We ran r²SCAN on rutile GeO₂ (P42/mnm) with Mo/(Mo+Ge) = 6.25% (2.2×10²¹ cm⁻³) (periodically repeated neutral dopants, lattice constants fixed at the undoped r2SCAN values, no SOC) (remark: not checked against measurements; one dopant per cell can't show mixed charge states) and found that its number of mobile carriers per dopant in the bands of the host is 0.00.
When a surface O atom (bonded to H and 2 Al, and to Hf of the adsorbate; donating 2 H bonds to O; level with the adsorbate-free surface's top heavy atom) beside the adsorbed product of the step O-H* + HfI4 → O-HfI3* + HI on hydroxylated α-Al2O3(0001), with 15.3 bridging OH per nm² (coverage 0.73 per nm²) is calculated with PBEsol ΔSCF on r2SCAN+rVV10 geometries (remark: its lab check passed, but had no case like this; the product may have lower forms), the O 1s BE (vs. E_vac of the adsorbate-free surface, one-point calibration to experiment) is 536.25 eV and the XPS chemical shift of O 1s from the substrate component is 1.91 eV.
When a nearest-neighbor Al(Hf)–Sr(Hf) pair in baddeleyite-type HfO₂ (ground-state structure at each charge state q) is calculated with HSE (remark: not checked against measurements), the Ω_rel for q = -3 with EF at the valence-band maximum is 10.5 Å3, the relaxation volume ΔV_rel of the -3 charge state, Fermi energy at the conduction band edge is 10.3 Å3, the ∂E^f/∂ε_biax, (001) plane, tensile ε > 0, q = -3, EF = VBM is -201 meV/% and the formation energy change per unit tensile strain under [100] uniaxial stress, q = -3, EF at the valence band maximum is -184 meV/%.
When aqueous-phase [Ge(C₇H₅O₃)(OH)₃(H₂O)] (trigonal bipyramidal, singlet, ligand bound by 1 carboxyl O, protonated at phenolic O; ligand, in any protonation state: salicylate) is calculated with ωB97M-V/SMD//B3LYP-D4 with no outer waters, the WBI of the Ge–O bond to the ligand's carboxyl group is 0.52, the smallest Ge–O(hydroxide) Wiberg bond index (WBI) is 0.77, the highest Wiberg bond index (WBI) between Ge and a hydroxide ligand is 0.78 and the Wiberg bond index (WBI) of the Ge–water bond is 0.29.